According to GGA-PBE, IrCoSi2 in P21 (-2.4% uniaxial strain along [001]) has a longest distance from Si to its first shell of neighbours of 2.940 Å and a mean transverse strain of 0.931 %.
At the RPBE+U level, calcite-type scandium borate shows a mean electron mass of 1.49 m_e.
According to RPBE, orthorhombic Rb4Cl3Br in Pmmm (remark: doubtful: it includes the strain energy of another functional's geometry) has an energy of formation of -1.69 eV/atom.
At the GGA-PBEsol level, trigonal PbSi2C2Sn in P3m1 (at the lattice parameters of TiSi2C2Sn) shows a mean distance to the nearest neighbour of 2.027 Å and a mean distance from the Pb site to its 10 nearest neighbours of 3.068 Å.
According to SevenNet-0 (machine-learned potential), trigonal SnMgO2 in P3m1 has a volume of 15.7 Å³/atom.
According to optB86b-vdW, GaBNP in P-6m2 has a volume of 15.7 Å³/atom.
At the LDA level, trigonal Mo3WN4 in P-3m1 shows a volume of 9.7 Å³/atom.
At the mBJ level, zinc silicate-II shows a calculated smallest direct gap of 5.011 eV. Measurements on Zn2SiO4 (willemite, R-3) find a band gap of 5.4 eV.
At the GGA-PBE level, rutile SnO2 in P42/mnm (+1% biaxial strain in the (001) plane) (remark: without LO-TO splitting) shows a top optical phonon of 691 cm-1. As measured, unstrained SnO2 (rutile, P42/mnm) has a highest zone-centre phonon of 782 cm⁻¹ (single crystal, B2g).
According to GGA-PBE, monoclinic Sn3CuAu2 in C2/m (+2% strain along the [010] axis, no transverse cell relaxation) (remark: doubtful) has an energy relative to the unstrained cell of 2.432 meV/atom.
At the vdW-DF-cx level, wurtzite boron nitride (-1.6% equibiaxial strain in (11-20)) shows a mean electron mass of 0.41 m_e.
According to LDA, monoclinic SiGe in Cm has a volume of 20.9 Å³/atom.